Computed values

Crystal, Space group, Theory, Computed band gap E_g [eV], expt.
C9H10N2O4S, "P2_1, No. 4", r2SCAN+rVV10, 3.83, -
CeCuOSe, "P4/nmm, No. 129", hybrid DFT (HSE06), 2.54, -
PbOsF6, P-1, hybrid DFT (HSE06), 2.30, -
La6Ir2TeSe3, C2/m, r2SCAN+rVV10, 0.00, -
Li2HgInF8, "I-4m2, No. 119", hybrid DFT (HSE06), 1.98, -
NaGeO(AsO4), "C2/c, No. 15", hybrid DFT (HSE06), 4.35, -
Cs3Ag2HgCl9, "P-3m1, No. 164", hybrid DFT (HSE06), 0.00, -
SrRh2F11, "I4/mcm, No. 140", hybrid DFT (HSE06), 0.52, -
Rb2Li2PaTe4, C2/m, hybrid DFT (HSE06), 2.17, -
ZnIn2Se4, "Fd-3m, No. 227", hybrid DFT (HSE06), 1.19, "ZnIn2Se4 (phase not stated): band gap 1.82 eV (single crystal, photoelectric measurements)"
Sc2Cr4Ga3C3, "C2/c, No. 15", DFT (r2SCAN), 0.00, -
ZnCr2GeO6, "R3, No. 146", hybrid DFT (HSE06), 4.31, -